Calculated properties

trigonal CsK2I3 (P-3m1, No. 164) by HSE06 => computed band gap 4.80 eV
trigonal FrAu3S2 (P-3m1, No. 164) by LDA => computed band gap 2.03 eV
NaBrF2 (P63/mmc), -1.5% uniaxial strain along [0001], other dimensions held by DD-r²SCANH => computed band gap 5.70 eV
monoclinic PoTe3Cl4 (Cm, No. 8) by HSE06+D3(BJ) => computed band gap 1.29 eV